r²SCAN predicts that As on Ga's site with added H near the interface of Al2O3 on As-terminated In0.5Ga0.5As(001) (2.3 Å into the In0.5Ga0.5As from interface 1, the upper As-terminated (001) face of In0.5Ga0.5As against Al2O3) (remark: one site in one model; this method missed its lab check) has an arsenic-hydrogen bond length, charge state +1 of 1.511 Å, a harmonic wavenumber of the As-H stretching vibration for charge state +1 of 2116 cm^-1, an anharmonically corrected As-H stretching frequency, q = +1 of 2008 cm^-1, a harmonic As-D bond-stretching wavenumber, charge state q = +1 of 1506 cm^-1 and an anharmonic As-D stretch wavenumber at charge state +1 of 1452 cm^-1.